Simulation summary

Crystal  Space group  Theory  Formation energy from the elements [eV per atom]
MgAl2SiN4  I-42m  DFT-r2SCAN  -1.47
triclinic Ca7CuZn24O32  P1  B3LYP  -1.91